DFT results

| formula | symmetry | case | method | result | lab value |
|---|---|---|---|---|---|
| Mg2AlB2 | P-6m2 | - | DFT (r2SCAN) | shear modulus G 53 GPa; Young's modulus E 132 GPa | - |
| Heusler LuNi₂Sn | Fm-3m | - | DFT (PBE) | magnetic moment per atom 0.0 Bohr magnetons per atom | - |
| Ba₂NH (barium nitride hydride) | R-3m | - | G0W0 with the Bethe-Salpeter equation (from r2SCAN) | energy of the lowest-lying direct excitonic state at the G₀W₀+BSE level 1.91 eV; theoretical exciton binding energy included in the optical gap 0.43 eV | - |
| Pa2OsIr | Amm2 | - | DFT (r2SCAN) | heat of formation -0.7 eV atom⁻¹ | - |
| LiCa₂AuO₄ | P4/mmm | - | DFT (r2SCAN) | atomic volume 12 Å^3/atom | - |
| Ca₂BC₂ | I4/mmm | - | DFT (PBE) | atomic volume 16 Å^3/atom | - |
| LiPuO₃ | P6₃/mmc | - | DFT (r2SCAN) | ρ_calc 8.71 g/cm³; cohesion energy 5.40 eV atom⁻¹ | - |
| Mn₂O₃ (manganese(III) oxide) | Pbcn | - | r2SCAN+U | heat of formation -1.9 eV atom⁻¹ | Mn2O3 (cubic, Ia-3): formation enthalpy -959 kJ/mol |
| trirutile Cr₂WO₆ | - | double counting: following, kelvin: 600 | PBEsol+DMFT at 600 K | proportion of states on the magnetic ions at that gap's poorer edge 28 % | - |
| tetradymite-type Hf₂PTe₂ | - | - | r2SCAN+rVV10 | atomic volume 25 Å^3/atom | - |
| AgVF₇ | Cmcm | - | r2SCAN+U | maximum on-site magnetic moment 0.57 μB; magnetisation μ0M 0.00 T; magnetic energy difference ΔE = E_other − EFM (lowest-energy other order) -13.1 meV per magnetic atom | - |
| K₆Mg₅(CO₃)₈ | R-3 | - | r2SCAN+rVV10 | theoretical direct band gap 4.99 eV | - |